Simulation summary

| formula | space group | method | result |
|---|---|---|---|
| ordered BaIn0.25Ga0.75 | Pmm2 | DFT (r2SCAN) | partial DOS of Ba 5d states at E_F per eV and Ba atom 0.71; partial DOS of In 5s states at E_F per eV and In atom 0.028; partial DOS of In 5p states at E_F per eV and In atom 0.77; partial DOS of Ga 4s states at E_F per eV and Ga atom 0.025; partial DOS of Ga 4p states at E_F per eV and Ga atom 0.78 |
| ordered Zr0.5Ti0.5Ni | Amm2 | DFT (r2SCAN) | partial DOS of Zr 4d states at E_F per eV and Zr atom 0.51; partial DOS of Ti 3d states at E_F per eV and Ti atom 0.74; partial DOS of Ni 3d states at E_F per eV and Ni atom 0.22 |
| TiWC | P21/c | DFT (r2SCAN) | partial DOS of Ti 3d states at E_F per eV and Ti atom 0.37; partial DOS of W 5d states at E_F per eV and W atom 0.33; partial DOS of C 2p states at E_F per eV and C atom 0.035 |
| Mg8PtBi2 | C2/m | DFT (r2SCAN) | partial DOS of Pt 5d states at E_F per eV and Pt atom 0.086; partial DOS of Bi 6s states at E_F per eV and Bi atom 0.010; partial DOS of Bi 6p states at E_F per eV and Bi atom 0.32 |
| V13Mn2 | P-1 | DFT (r2SCAN) | partial DOS of V 3d states at E_F per eV and V atom 1.05; partial DOS of Mn 3d states at E_F per eV and Mn atom 0.53 |
| SrPt2GaGe | P4/nmm | DFT (r2SCAN) | partial DOS of Sr 4d states at E_F per eV and Sr atom 0.37; partial DOS of Pt 5d states at E_F per eV and Pt atom 0.30; partial DOS of Ga 4s states at E_F per eV and Ga atom 0.089; partial DOS of Ga 4p states at E_F per eV and Ga atom 0.36; partial DOS of Ge 4s states at E_F per eV and Ge atom 0.048; partial DOS of Ge 4p states at E_F per eV and Ge atom 0.43 |
| VPd6Au | P4/mmm | DFT (r2SCAN) | partial DOS of V 3d states at E_F per eV and V atom 1.53; partial DOS of Pd 4d states at E_F per eV and Pd atom 0.90; partial DOS of Au 5d states at E_F per eV and Au atom 0.32 |
| V6PtSi | Pm-3 | DFT (r2SCAN) | partial DOS of V 3d states at E_F per eV and V atom 1.57; partial DOS of Pt 5d states at E_F per eV and Pt atom 0.43; partial DOS of Si 3p states at E_F per eV and Si atom 0.27 |
| Mo2Cr4Al3C3 | C2/c | DFT (r2SCAN) | partial DOS of Mo 4d states at E_F per eV and Mo atom 0.61; partial DOS of Cr 3d states at E_F per eV and Cr atom 0.87; partial DOS of Al 3p states at E_F per eV and Al atom 0.074; partial DOS of C 2p states at E_F per eV and C atom 0.073 |
| Sc2TiIr3 | P4/mmm | DFT (r2SCAN) | partial DOS of Sc 3d states at E_F per eV and Sc atom 0.24; partial DOS of Ti 3d states at E_F per eV and Ti atom 0.73; partial DOS of Ir 5d states at E_F per eV and Ir atom 0.28 |
| Mn4FeCo10Ga5 | R-3m | DFT (r2SCAN) | partial DOS of Mn 3d states at E_F per eV and Mn atom 0.47; partial DOS of Fe 3d states at E_F per eV and Fe atom 0.21; partial DOS of Co 3d states at E_F per eV and Co atom 0.75; partial DOS of Ga 4s states at E_F per eV and Ga atom 0.024; partial DOS of Ga 4p states at E_F per eV and Ga atom 0.19 |
| HfNiRuZn | Pmmm | DFT (r2SCAN) | partial DOS of Hf 5d states at E_F per eV and Hf atom 0.20; partial DOS of Ni 3d states at E_F per eV and Ni atom 0.12; partial DOS of Ru 4d states at E_F per eV and Ru atom 0.12; partial DOS of Zn 3d states at E_F per eV and Zn atom 0.009 |